DFT results

Compound & Symmetry & System & Functional & Remark & Result \\
\hline
Cd3 S2 Se4 Zn3 & P3m1, No. 156 & neutral Se$_\text{S}$ (next to 4 Cd), 48-atom cell, from the pure elements & HSE06 hybrid DFT & - & defect formation energy 0.12 eV \\
Sc5Si3 & P63/mcm & Bi substituting for Si, 1 in 12 & r2SCAN+rVV10+SOC & doubtful: it includes the strain energy of another functional's geometry & substitution energy 0.47 eV \\
B1 Se1 Ta1 & R-3m, No. 166 & - & r2SCAN+D3(BJ) & - & energy of formation -0.89 eV per atom \\
Ag3 Cd2 Mg4 Y3 & Imm2, No. 44 & - & r2SCAN meta-GGA & - & mean distance from Cd to its 8 nearest neighbours 3.045 Å \\
Al1 Cu2 Te4 Zn1 & I-42m, No. 121 & neutral Vac$_\text{Cu}$, 32-atom cell & HISS & - & density of states within about 0.4 eV of the Fermi level 0.447 states/eV per atom \\
CsRb3C4O4 & Amm2 & - & vdW-DF-C09 & doubtful: it includes the strain energy of another functional's geometry & energy of formation -0.95 eV per atom \\
Ba4 Cu1 Mg2 Rh1 & P-6m2, No. 187 & Au$_\text{Cu}$, 1 in 4 & r2SCAN meta-GGA & - & substitution energy -1.74 eV \\
Co1 Ni2 Pt1 (1 0 0) surface & I4/mmm, No. 139 & 9.0 Å film & DFT (PBEsol) & - & work function 5.09 eV \\